1. HfNbN (space group Pmn21): SOGGA near-Fermi-level density of states (DOS, window half-width ≈ 0.2 eV) 0.317 states/eV per atom
2. AlZr2Sc (space group I-4m2): M06-SX near-Fermi-level density of states (DOS, window half-width ≈ 0.2 eV) 0.479 states/eV per atom, Fermi velocity averaged over the Fermi surface 2.855 10⁵ m/s